Computed values

Task: estimate the r2SCAN+U result for In$_2$CeTlCl$_6$ (R3).
Answer: formation energy from the elements -1.67 eV/atom

Task: estimate the r2SCAN meta-GGA result for V$_2$CrS$_4$ (C2/m).
Answer: formation energy from the elements -1.21 eV/atom

Task: estimate the r2SCAN meta-GGA result for SrSiP$_2$ (C2/c).
Answer: formation energy from the elements -0.84 eV/atom

Q: What does r2SCAN+rVV10 give for Cm2Br3 (C2/m)?
A: The formation energy from the elements is -1.62 eV/atom.

Q: What does r2SCAN meta-GGA give for Sn$_4$Au$_4$Ba$_3$ (Immm)?
A: The formation energy from the elements is -0.70 eV/atom.

Q: What does r2SCAN meta-GGA give for Cd2Ge7O16 (P-4b2)?
A: The formation energy from the elements is -1.74 eV/atom.

Task: estimate the r2SCAN meta-GGA result for Ge$_2$SbO$_6$ (C2/c).
Answer: formation energy from the elements -1.53 eV/atom

Q: What does r2SCAN meta-GGA give for Sn$_6$Pd$_4$Y (I$\bar{4}$2m)?
A: The formation energy from the elements is -0.45 eV/atom.

Task: estimate the r2SCAN meta-GGA result for Ti6CP2 (P-62m).
Answer: formation energy from the elements -0.98 eV/atom

Task: estimate the r2SCAN meta-GGA result for K$_2$LiS$_3$C$_3$N$_3$ (Pna2$_1$).
Answer: formation energy from the elements -0.52 eV/atom

Task: estimate the r2SCAN+rVV10 result for TlRbGeOSe$_2$ (C2/m).
Answer: formation energy from the elements -1.07 eV/atom

Task: estimate the r2SCAN meta-GGA result for TiP2O7 (P21).
Answer: formation energy from the elements -2.68 eV/atom

Task: estimate the r2SCAN meta-GGA result for RuCoMn$_2$ (Imm2).
Answer: formation energy from the elements -0.10 eV/atom

Task: estimate the r2SCAN meta-GGA result for Ta$_3$NpNa$_4$N$_8$ (R$\bar{3}$m).
Answer: formation energy from the elements -1.10 eV/atom

Task: estimate the r2SCAN+U result for Cu$_2$Ba$_2$F$_7$ (P$\bar{1}$).
Answer: formation energy from the elements -2.94 eV/atom

Task: estimate the r2SCAN+rVV10 result for AgK$_3$Rb$_2$Br$_6$ (C2/m).
Answer: formation energy from the elements -1.68 eV/atom

Q: What does r2SCAN meta-GGA give for NiPd6Pt (P4/mmm)?
A: The formation energy from the elements is 0.00 eV/atom.

Task: estimate the r2SCAN+rVV10 result for MnCd$_2$Te$_3$ (P3m1).
Answer: formation energy from the elements -0.52 eV/atom

Q: What does r2SCAN+rVV10 give for OsLa$_4$Br$_4$ (C2/c)?
A: The formation energy from the elements is -1.47 eV/atom.

Task: estimate the r2SCAN meta-GGA result for VP$_4$ (C2/c).
Answer: formation energy from the elements -0.42 eV/atom

Q: What does r2SCAN meta-GGA give for Sc$_5$Ge$_2$ (C2/c)?
A: The formation energy from the elements is -0.64 eV/atom.

Task: estimate the r2SCAN+rVV10 result for KRbH$_2$Br$_4$ (I422).
Answer: formation energy from the elements -1.15 eV/atom

Task: estimate the r2SCAN meta-GGA result for LaCN$_2$Br (P2$_1$/m).
Answer: formation energy from the elements -1.32 eV/atom

Q: What does r2SCAN meta-GGA give for In$_8$Mg$_3$Ca$_3$ (Immm)?
A: The formation energy from the elements is -0.39 eV/atom.

Q: What does r2SCAN meta-GGA give for HfCoRh2 (P4/mmm)?
A: The formation energy from the elements is -0.62 eV/atom.

Q: What does r2SCAN meta-GGA give for Er2Cr2C3 (C2/m)?
A: The formation energy from the elements is -0.39 eV/atom.

Task: estimate the r2SCAN meta-GGA result for Ca2Ni3PtAs4 (P-4m2).
Answer: formation energy from the elements -0.74 eV/atom

Task: estimate the r2SCAN meta-GGA result for Nb4NiAs (P4/mcc).
Answer: formation energy from the elements -0.33 eV/atom

Q: What does r2SCAN+rVV10 give for RhNaRb$_2$Cl$_6$ (P$\bar{3}$m1)?
A: The formation energy from the elements is -1.76 eV/atom.

Task: estimate the r2SCAN meta-GGA result for Tm3Pd4Ge4 (Immm).
Answer: formation energy from the elements -0.95 eV/atom

Q: What does r2SCAN meta-GGA give for AlZnAu$_3$ (Cmcm)?
A: The formation energy from the elements is -0.25 eV/atom.

Task: estimate the r2SCAN+U+rVV10 result for MnPbH$_2$Cl$_8$ (C2/m).
Answer: formation energy from the elements -0.90 eV/atom